tetragonal TiTaCrRh [P4mm]; r2SCAN meta-GGA; mean net atomic charge of Ti from Bader analysis 1.24 e; mean net atomic charge of Ta from Bader analysis 0.66 e; mean net atomic charge of Cr from Bader analysis -0.51 e; mean net atomic charge of Rh from Bader analysis -1.39 e
orthorhombic KClO3 (Berthollet's salt) [Pnma]; r2SCAN meta-GGA; mean net atomic charge of K from Bader analysis 0.90 e; mean net atomic charge of Cl from Bader analysis 2.17 e; mean net atomic charge of O from Bader analysis -1.02 e
Sr2ZnAl4Si3 [P-4m2]; r2SCAN meta-GGA; mean net atomic charge of Sr from Bader analysis 1.35 e; mean net atomic charge of Zn from Bader analysis -1.08 e; mean net atomic charge of Al from Bader analysis 1.29 e; mean net atomic charge of Si from Bader analysis -2.26 e
triclinic Tl6RuF12 [P-1]; r2SCAN meta-GGA; mean net atomic charge of Tl from Bader analysis 1.04 e; mean net atomic charge of Ru from Bader analysis 2.20 e; mean net atomic charge of F from Bader analysis -0.70 e